Calculated properties

The (101) surface of Na2Zn in I4/mcm (9.0 Å film) was studied in PBE+D3(BJ) (remark: doubtful: it includes the strain energy of another functional's geometry), where its surface formation energy equals 0.4 J/m^2.
The (11-20) surface of AgGaSbCl in R3m (6.5 Å film) was studied in PBE+rVV10L (remark: doubtful: it includes the strain energy of another functional's geometry), where its surface formation energy equals 0.3 J/m^2.
hexagonal close-packed Ru (0001) (t_film = 12.9 Å) was studied in DFT (PBE), where its surface formation energy equals 2.6 J/m^2.
The (110) surface of PtCuAl4 in Cmme (8.9 Å film) was studied in r²SCAN+rVV10 (remark: doubtful: it includes the strain energy of another functional's geometry), where its surface formation energy equals 1.4 J/m^2.
rhombohedral C2TaTi (10-10) in R-3m, #166 (t_film = 5.4 Å) was studied in PET-OMAD-S (machine-learned potential), where its surface formation energy equals 4.1 J/m^2.
Within PBE+D3(BJ), orthorhombic Ba2Sn (010) in Pnma, #62 (t_film = 5.5 Å) (remark: doubtful: it includes the strain energy of another functional's geometry) is found to have a surface formation energy of 0.5 J/m^2.
Within MACE-MPA-0 (machine-learned potential), tetragonal O5Ti4 (100) in I4/m, #87 (t_film = 6.6 Å) is found to have a surface formation energy of 1.2 J/m^2.
hexagonal CaGa2 (11-20) in P63/mmc, #194 (t_film = 9.0 Å) was studied in DFT (r2SCAN) (remark: doubtful: it includes the strain energy of another functional's geometry), where its surface formation energy equals 1.2 J/m^2.
Within DFT (PBE), the (110) surface of B2 LuAu in Pm-3m (15.0 Å film) is found to have a surface formation energy of 1.0 J/m^2.
Within DFT (PBE), orthorhombic Si2Zr (001) in Cmcm, #63 (t_film = 9.2 Å) is found to have a surface formation energy of 1.5 J/m^2.
orthorhombic AlSb (110) in Cmcm, #63 (t_film = 8.4 Å) was studied in DFT (PBEsol), where its surface formation energy equals 0.5 J/m^2.
marcasite-type RuSb2 (010) (t_film = 13.3 Å) was studied in DFT (r2SCAN), where its surface formation energy equals 1.2 J/m^2.
tetragonal Ag2Y3 (100) in P4/mbm, #127 (t_film = 12.5 Å) was studied in RPBE (remark: doubtful: it includes the strain energy of another functional's geometry), where its surface formation energy equals 0.8 J/m^2.
The (10-10) surface of wurtzite InN in P63mc (9.1 Å film) was studied in PET-MAD-S 1.6 (machine-learned potential), where its surface formation energy equals 1.4 J/m^2.
Within DFT (PBEsol), monoclinic ordered Cd0.6Zn0.4S (010) in Cm, #8 (t_film = 6.0 Å) (remark: doubtful: it includes the strain energy of another functional's geometry) is found to have a surface formation energy of 0.6 J/m^2.
The (100) surface of BaCdPF in P4/nmm (6.6 Å film) was studied in MACE-MPA-0 (machine-learned potential), where its surface formation energy equals 0.6 J/m^2.
orthorhombic Ge2Si4W3 (100) in Fmm2, #42 (t_film = 4.6 Å) was studied in SevenNet-0 (machine-learned potential), where its surface formation energy equals 1.0 J/m^2.
monoclinic Ag2Mg (110) in C2/m, #12 (t_film = 8.9 Å) was studied in PET-OMat-S (machine-learned potential), where its surface formation energy equals 0.9 J/m^2.
Within DFT (PBE), beta-N4Sn3 (0001) in P63/m, #176 (t_film = 3.4 Å) (remark: doubtful: it includes the strain energy of another functional's geometry) is found to have a surface formation energy of 0.9 J/m^2.
cubic CdLi (001) in Fd-3m, #227 (t_film = 11.3 Å) was studied in PET-OMAD-S (machine-learned potential), where its surface formation energy equals 0.8 J/m^2.
hexagonal GaN (10-10) (t_film = 8.3 Å) was studied in r²SCAN+rVV10 (remark: doubtful: it includes the strain energy of another functional's geometry), where its surface formation energy equals 2.1 J/m^2.
rhombohedral IrRuSi4 (11-20) in R-3m, #166 (t_film = 7.6 Å) was studied in DFT (PBEsol), where its surface formation energy equals 1.6 J/m^2.
trigonal Al3AsSb2 (11-20) in P3m1, #156 (t_film = 8.5 Å) was studied in MACE-MPA-0+D3(BJ) (machine-learned potential), where its surface formation energy equals 0.7 J/m^2.
Within PET-MAD-S 1.6 (machine-learned potential), FeB-type HfSi (100) (t_film = 6.9 Å) is found to have a surface formation energy of 2.8 J/m^2.